Computed values

DFT-r2SCAN gives the (331) surface of Sr6Si2O9Te (space group Fm-3m) (remark: perhaps lowered by a distortion) a γ_surf of 0.96 J m⁻².
DFT-r2SCAN predicts that a (010) slab of Sr23SiO24 (space group Amm2) (remark: may be polar) has a γ_surf of 0.57 J m⁻².
DFT-r2SCAN predicts that a (01-12) slab of α-quartz-type GaAsO4 (space group P3121) has a γ_surf of 0.75 J m⁻².
DFT-r2SCAN gives a (11-23) slab of LuTa3ReOs3 (space group R-3m) a γ_surf of 2.77 J m⁻².